We ran HSE06 on Al4As2PSb in P3m1 (lattice parameters set to Ga4PAs2Sb values) and found that its theoretical Eg is 1.3 eV.